Simulation summary

With r²SCAN, we obtain for near-interfacial V_O defect containing 2 added F atoms, a-HfO2 on a-InGa3Zn2O8 (z = 5.8 Å into amorphous HfO2, with z = 0 at interface 1) (remark: one site in one model; a lower structure may be missing; not checked against measurements) a binding energy (positive if bound) relative to 2 separate atoms of interstitial F 4.0 Å into the amorphous HfO2 (Fermi level at the VBM of amorphous InGa3Zn2O8) of -0.65 eV, a binding energy (positive if bound) relative to 2 separate atoms of interstitial F 4.0 Å into the amorphous HfO2 (Fermi level at mid-gap of amorphous InGa3Zn2O8) of 1.50 eV and a binding energy (positive if bound) relative to 2 separate atoms of interstitial F 4.0 Å into the amorphous HfO2 (Fermi level at the CBM of amorphous InGa3Zn2O8) of 1.50 eV.